DFT results

At the transition-state theory on HSE06-D3(BJ)//r2SCAN+rVV10 level, the reaction O-[C5H13O2Si]* + MoOCl4 → O-MoOCl3* + [C5H13O2Si]Cl at a full inhibitor layer of trimethoxy(propyl)silane (bound by Si(nPr)(OMe)3 + H* → SiC5H13O2* + CH4O; 2.8 per nm²) on amorphous SiO2 with 4.1 OH per nm² (1.45 nm² cell, gas at 10 Pa) (remark: not checked against measurements; one patch of a glass that a learned potential made; the slab has a lower form; with estimated vibrations) shows a lg(r_net / s⁻¹) per site, competing pathways excluded, T = 250 °C of -15.0, a lg(r_net / s⁻¹) per site, competing pathways excluded, T = 400 °C of -11.9 and a lg(r_net / s⁻¹) per site, competing pathways excluded, T = 550 °C of -9.9.

At the transition-state theory on r2SCAN+rVV10 level, the reaction Ru(tmm)(CO)3 → Ru(tmm)(CO)2* + CO (Ru(tmm)(CO)3 = tricarbonyl(trimethylenemethane)ruthenium) on OH-terminated amorphous HfO2 (6.7 OH nm⁻²) (1.19 nm² slab cell, gas phase at 10 Pa) (remark: this method missed its lab check on sticking probabilities; one patch of a glass that a learned potential made; with estimated vibrations) shows a lg(r_net / s⁻¹) per site, competing pathways excluded, T = 150 °C of -9.6, a lg(r_net / s⁻¹) per site, competing pathways excluded, T = 250 °C of -7.9, a lg(r_net / s⁻¹) per site, competing pathways excluded, T = 350 °C of -6.7 and a lg(r_net / s⁻¹) per site, competing pathways excluded, T = 450 °C of -5.8.

According to transition-state theory on r2SCAN+rVV10, the reaction BuCHCH2 → C6H11* + H* (by C-H scission; BuCHCH2 = 1-hexene) on Ru(0001) (clean surface) (1.01 nm² slab cell, gas phase at 10 Pa) (remark: this method missed its lab check on sticking probabilities; assumes that the H is carried off) has a lg(r_net / s⁻¹) per site, competing pathways excluded, T = 150 °C of 4.4, a lg(r_net / s⁻¹) per site, competing pathways excluded, T = 250 °C of 4.4, a lg(r_net / s⁻¹) per site, competing pathways excluded, T = 350 °C of 4.4 and a lg(r_net / s⁻¹) per site, competing pathways excluded, T = 450 °C of 4.3.

At the transition-state theory on ωB97M-V//r2SCAN+rVV10 level, the reaction Mo(NtBu)2(NMe2)* + H2 → MoH(NtBu)(NHtBu)(NMe2)* on amorphous Si3N4 with 4.3 NH2 and 4.3 NH per nm², carrying the product of N-H* + Mo(NtBu)2(NMe2)2 → N-Mo(NtBu)2(NMe2)* + HNMe2 (2.33 nm² slab cell, gas phase at 10 Pa) (remark: not checked against measurements; its edge-sharing tetrahedra may be unusually reactive; one patch of a glass that a learned potential made; the product can fall back, so it assumes a further step that takes 1 s; the slab has a lower form; with estimated vibrations) shows a lg(r_net / s⁻¹) per site, competing pathways excluded, T = 150 °C of -14.6, a lg(r_net / s⁻¹) per site, competing pathways excluded, T = 250 °C of -14.0, a lg(r_net / s⁻¹) per site, competing pathways excluded, T = 350 °C of -13.7 and a lg(r_net / s⁻¹) per site, competing pathways excluded, T = 450 °C of -13.4.

According to transition-state theory on rev-vdW-DF2//r2SCAN+rVV10, the reaction AlMe3 → AlMe2* + Me* (AlMe3 = trimethylaluminium) at a full inhibitor layer of aniline (bound by aniline + OH* → C6H6N* + H2O; 4.5 per nm²), less one molecule per cell, on amorphous Al2O3 with 7.2 OH per nm² (1.11 nm² cell, gas at 10 Pa) (remark: not checked against measurements; one patch of a glass that a learned potential made; the product can fall back, so it assumes a further step that takes 1 s; the slab has a lower form; with estimated vibrations) has a lg(r_net / s⁻¹) per site, competing pathways excluded, T = 150 °C of -3.7, a lg(r_net / s⁻¹) per site, competing pathways excluded, T = 250 °C of -6.0 and a lg(r_net / s⁻¹) per site, competing pathways excluded, T = 350 °C of -7.6.